DFT results

* 4H-SiC (P63mc), S on C's site next to interstitial O, 4H polytype, charge +1, spin 1/2, on the quasi-cubic site of C, about C1 symmetry, nucleus: Si with 4 C at 1.80 to 1.89 Å, 1.8 Å from the atom with the most spin: PBEsol on HSE06 geometries (remark: this charge is never the stable one; the isotropic part lacks core polarization) isotropic part of the ²⁹Si hyperfine tensor 20.1 MHz, anisotropic HF interaction constant b for ²⁹Si (defined by A∥ = a + 2b) -1.69 MHz